crystal & symmetry & functional & lowest zone-center optical phonon frequency (negative if imaginary) [cm-1] \\
\hline
Pt$_{4}$NbV$_{3}$ & I4/mmm & PET-MAD-S 1.6 (machine-learned potential) & 78.53 \\